Calculated properties

With HSE06 on r2SCAN+rVV10 geometries, we obtain for zinc blende Al0.83Sc0.17N with Lu on 12.5% of the cation sites (stress-free, one quasi-random Al34Sc8Lu6N48 cell) (remark: not checked against measurements) a valence-band-edge shift from the wurtzite phase, referenced to the anions of -0.04 eV and an E_CBM − E_CBM(wurtzite), aligned at the anions of -0.68 eV.
Calculations on rock salt AlN with Ca on 8.33% of the cation sites and O on 8.33% of the anion sites (stress-free, one quasi-random Al44Ca4N44O4 cell) with HSE06 on r2SCAN+rVV10 geometries (remark: not checked against measurements) yield a valence-band-edge shift from the wurtzite phase, referenced to the anions of 0.35 eV and an E_CBM − E_CBM(wurtzite), aligned at the anions of 0.96 eV.
Calculations on magnesium-doped bulk ZnO in the graphite-like hexagonal phase (sheets held planar, 50% doping on a cation basis, dopants filling neighboring sheets one by one) (Zn24Mg24O48 supercell, cell shape and volume relaxed to zero stress) with HSE06 on r2SCAN+rVV10 geometries (remark: not checked against measurements) yield a valence-band-edge shift from the wurtzite phase, referenced to the anions of -0.10 eV and an E_CBM − E_CBM(wurtzite), aligned at the anions of 0.20 eV.
With HSE06 on r2SCAN+rVV10 geometries, we obtain for layered hexagonal phase of AlN with a scandium cation fraction of 41.7%, constrained to stay flat (no applied stress, one SQS realization with cell contents Al28Sc20N48) (remark: not checked against measurements) a valence-band-edge shift from the wurtzite phase, referenced to the anions of 1.28 eV and an E_CBM − E_CBM(wurtzite), aligned at the anions of -0.67 eV.
Calculations on Lu-doped rocksalt Al0.75Sc0.25N with 8.33% of the cation sites substituted (no applied stress, one SQS realization with cell contents Al32Sc12Lu4N48) with HSE06 on r2SCAN+rVV10 geometries (remark: not checked against measurements) yield a valence-band-edge shift from the wurtzite phase, referenced to the anions of 1.20 eV and an E_CBM − E_CBM(wurtzite), aligned at the anions of -1.09 eV.
Calculations on B-doped rocksalt AlN with 20.8% of the cation sites substituted (no applied stress, one SQS realization with cell contents Al38B10N48) with HSE06 on r2SCAN+rVV10 geometries (remark: not checked against measurements) yield a valence-band-edge shift from the wurtzite phase, referenced to the anions of 0.67 eV and an E_CBM − E_CBM(wurtzite), aligned at the anions of -0.83 eV.
Calculations on layered hexagonal (held flat) GaN with Zn on 8.33% of the cation sites and Zr on 8.33% of the cation sites (stress-free, one quasi-random Ga40Zn4Zr4N48 cell) with HSE06 on r2SCAN+rVV10 geometries (remark: not checked against measurements) yield a valence-band-edge shift from the wurtzite phase, referenced to the anions of 0.37 eV and an E_CBM − E_CBM(wurtzite), aligned at the anions of -0.04 eV.
With HSE06 on r2SCAN+rVV10 geometries, we obtain for zincblende GaN with 41.7% Y cation substitution (no applied stress, one SQS realization with cell contents Ga28Y20N48) (remark: not checked against measurements) a valence-band-edge shift from the wurtzite phase, referenced to the anions of 0.08 eV and an E_CBM − E_CBM(wurtzite), aligned at the anions of -0.06 eV.
Calculations on rock salt AlN with B on 8.33% of the cation sites (stress-free, one quasi-random Al44B4N48 cell) with HSE06 on r2SCAN+rVV10 geometries (remark: not checked against measurements) yield a valence-band-edge shift from the wurtzite phase, referenced to the anions of 0.83 eV and an E_CBM − E_CBM(wurtzite), aligned at the anions of -0.16 eV.
With HSE06 on r2SCAN+rVV10 geometries, we obtain for zincblende Al0.75Sc0.25N with 2.08% Lu cation substitution (no applied stress, one SQS realization with cell contents Al35Sc12LuN48) (remark: not checked against measurements) a valence-band-edge shift from the wurtzite phase, referenced to the anions of -0.08 eV and an E_CBM − E_CBM(wurtzite), aligned at the anions of -0.78 eV.
Calculations on calcium and hafnium co-doped zinc blende GaN, 12.5 at.% Ca and 12.5 at.% Hf on the cation sublattice (no applied stress, one SQS realization with cell contents Ga36Ca6Hf6N48) with HSE06 on r2SCAN+rVV10 geometries (remark: not checked against measurements) yield a valence-band-edge shift from the wurtzite phase, referenced to the anions of -0.23 eV and an E_CBM − E_CBM(wurtzite), aligned at the anions of -0.11 eV.
With HSE06 on r2SCAN+rVV10 geometries, we obtain for rock salt AlN with Si on 12.5% of the cation sites and compensating vacancies on 4.17% of the cation sites (stress-free, one quasi-random Al40Si6N48 cell) (remark: not checked against measurements) a valence-band-edge shift from the wurtzite phase, referenced to the anions of -0.55 eV and an E_CBM − E_CBM(wurtzite), aligned at the anions of 0.65 eV.
With HSE06 on r2SCAN+rVV10 geometries, we obtain for layered hexagonal phase of AlN with a gadolinium cation fraction of 8.33%, constrained to stay flat (no applied stress, one SQS realization with cell contents Al44Gd4N48) (remark: not checked against measurements; 4f levels left out) a valence-band-edge shift from the wurtzite phase, referenced to the anions of 0.98 eV and an E_CBM − E_CBM(wurtzite), aligned at the anions of 0.01 eV.
Calculations on zincblende AlN with 16.7% Sc cation substitution (no applied stress, one SQS realization with cell contents Al40Sc8N48) with HSE06 on r2SCAN+rVV10 geometries (remark: not checked against measurements) yield a valence-band-edge shift from the wurtzite phase, referenced to the anions of -0.19 eV and an E_CBM − E_CBM(wurtzite), aligned at the anions of -0.84 eV.
Calculations on AlN:Ca,Ti (8.33 and 8.33 cat%, respectively), layered hexagonal structure with the layers fixed flat (no applied stress, one SQS realization with cell contents Al40Ca4Ti4N48) with HSE06 on r2SCAN+rVV10 geometries (remark: not checked against measurements) yield a valence-band-edge shift from the wurtzite phase, referenced to the anions of 0.62 eV and an E_CBM − E_CBM(wurtzite), aligned at the anions of 0.04 eV.
With HSE06 on r2SCAN+rVV10 geometries, we obtain for rock-salt Al0.67Sc0.33N with 18.8% Hf substitution and 6.25% compensating cation vacancies (both per cation site) (no applied stress, one SQS realization with cell contents Al20Sc16Hf9N48) (remark: not checked against measurements) a valence-band-edge shift from the wurtzite phase, referenced to the anions of 0.03 eV and an E_CBM − E_CBM(wurtzite), aligned at the anions of -1.33 eV.